Computed values

Formula; Space group; Case; Functional; Remark; Result
CuAl₇; #2; -; r2SCAN; -; "e-ph coupling constant 0.438; mean free path of electrons at 300 K 14.53 nm"
RhZnSn; #216; -; r2SCAN; -; "e-ph coupling constant 0.584; mean free path of electrons at 300 K 7.273 nm"
L12 Pt3Cu; Pm-3m; -; PBEsol; -; "e-ph coupling constant 0.301; mean free path of electrons at 300 K 10.68 nm"
orthorhombic VIr; -; -; PBEsol; -; "e-ph coupling constant 0.228; mean free path of electrons at 300 K 8.938 nm"
ZrMoN; #31; using the TiMoN cell parameters; r2SCAN; -; "e-ph coupling constant 0.467; mean free path of electrons at 300 K 5.841 nm"
Sr₂ZnAl₆; #12; using the Ca₂ZnAl₆ cell parameters; r2SCAN; -; "e-ph coupling constant 0.333; mean free path of electrons at 300 K 10.88 nm"
NbVRe₂; #225; -; PBEsol; doubtful: two programs disagree under PBEsol; e-ph coupling constant 0.207
V₆AlSn; #38; -; r2SCAN; doubtful; "e-ph coupling constant 0.536; mean free path of electrons at 300 K 1.706 nm"
Mo₆GaSb; #200; -; r2SCAN; -; "e-ph coupling constant 0.426; mean free path of electrons at 300 K 6.506 nm"
PtPd₂Zn; #47; using the PtPd₂Al cell parameters; r2SCAN; -; "e-ph coupling constant 0.485; mean free path of electrons at 300 K 6.683 nm"
W₂N; #58; using the Nb₂N cell parameters; r2SCAN; -; "e-ph coupling constant 1.315; mean free path of electrons at 300 K 1.756 nm"
WVSiGe₃; #38; -; r2SCAN; -; "e-ph coupling constant 0.225; mean free path of electrons at 300 K 10.12 nm"